Computed values

Crystal & Space group & System & Functional & Remark & IP [eV] \\
\hline
SnSSe & F-43m, #216 & (001) surface, 10.6 Å thick & HSE06 & - & 6.21 \\
ScAgF4 & P21/c, #14 & (110) surface, 9.7 Å thick & HISS & - & 8.52 \\
LiO2 & Pbca & (001) surface, 7.4 Å film & PBEsol+D3(BJ) & - & 4.73 \\
InGa5TeSe5 & - & neutral In-on-Ga antisite (site 1 of 5) in a sheet, 36-atom host supercell & SOGGA & doubtful & 5.45 \\